Simulation summary

scalar-relativistic r2SCAN predicts that a pair of neutral Br and Sr atoms in vacuum (lowest-lying state found, classical elastic scattering, repulsive part of the interaction, Sr initially at rest, vs. Br lab kinetic energy) (remark: not checked against measurements) has a nuclear stopping cross section (at 191 eV) of 476 eV Å², a nuclear stopping cross section (at 574 eV) of 842 eV Å², a nuclear stopping cross section (at 1912 eV) of 1440 eV Å² and a nuclear stopping cross section (at 5736 eV) of 2290 eV Å².
scalar-relativistic r2SCAN gives a pair of neutral Li and Pd atoms in vacuum (lowest-lying state found, classical elastic scattering, repulsive part of the interaction, Pd initially at rest, vs. Li lab kinetic energy) (remark: not checked against measurements) a nuclear stopping cross section (at 107 eV) of 23.4 eV Å², a nuclear stopping cross section (at 320 eV) of 37.3 eV Å², a nuclear stopping cross section (at 1065 eV) of 55.0 eV Å² and a nuclear stopping cross section (at 3196 eV) of 65.7 eV Å².
scalar-relativistic r2SCAN predicts that a pair of neutral Kr and Tl atoms in vacuum (lowest-lying state found, classical elastic scattering, repulsive part of the interaction, Tl initially at rest, vs. Kr lab kinetic energy) (remark: not checked against measurements) has a nuclear stopping cross section (at 141 eV) of 319 eV Å², a nuclear stopping cross section (at 423 eV) of 604 eV Å², a nuclear stopping cross section (at 1410 eV) of 1140 eV Å² and a nuclear stopping cross section (at 4230 eV) of 1870 eV Å².
scalar-relativistic r2SCAN predicts that an isolated pair of neutral S and Y atoms (lowest electronic state found, classical scattering by the repulsive part of the potential, S striking Y at rest, by laboratory energy) (remark: not checked against measurements) has a nuclear stopping cross section (at 136 eV) of 213 eV Å², a nuclear stopping cross section (at 408 eV) of 381 eV Å², a nuclear stopping cross section (at 1361 eV) of 609 eV Å² and a nuclear stopping cross section (at 4082 eV) of 873 eV Å².
scalar-relativistic r2SCAN gives a pair of neutral Rh and W atoms in vacuum (lowest-lying state found, classical elastic scattering, repulsive part of the interaction, W initially at rest, vs. Rh lab kinetic energy) (remark: not checked against measurements) a nuclear stopping cross section (at 156 eV) of 341 eV Å², a nuclear stopping cross section (at 468 eV) of 699 eV Å², a nuclear stopping cross section (at 1560 eV) of 1400 eV Å² and a nuclear stopping cross section (at 4679 eV) of 2380 eV Å².
scalar-relativistic r2SCAN gives an isolated pair of neutral Ti and Ta atoms (lowest electronic state found, classical scattering by the repulsive part of the potential, Ti striking Ta at rest, by laboratory energy) (remark: not checked against measurements) a nuclear stopping cross section (at 126 eV) of 165 eV Å², a nuclear stopping cross section (at 379 eV) of 323 eV Å², a nuclear stopping cross section (at 1265 eV) of 614 eV Å² and a nuclear stopping cross section (at 3794 eV) of 987 eV Å².
scalar-relativistic r2SCAN gives a pair of neutral Zn and Pd atoms in vacuum (lowest-lying state found, classical elastic scattering, repulsive part of the interaction, Pd initially at rest, vs. Zn lab kinetic energy) (remark: not checked against measurements) a nuclear stopping cross section (at 161 eV) of 323 eV Å², a nuclear stopping cross section (at 484 eV) of 612 eV Å², a nuclear stopping cross section (at 1614 eV) of 1110 eV Å² and a nuclear stopping cross section (at 4843 eV) of 1810 eV Å².
scalar-relativistic r2SCAN gives a pair of neutral Ge and I atoms in vacuum (lowest-lying state found, classical elastic scattering, repulsive part of the interaction, I initially at rest, vs. Ge lab kinetic energy) (remark: not checked against measurements) a nuclear stopping cross section (at 157 eV) of 354 eV Å², a nuclear stopping cross section (at 472 eV) of 663 eV Å², a nuclear stopping cross section (at 1572 eV) of 1230 eV Å² and a nuclear stopping cross section (at 4717 eV) of 1930 eV Å².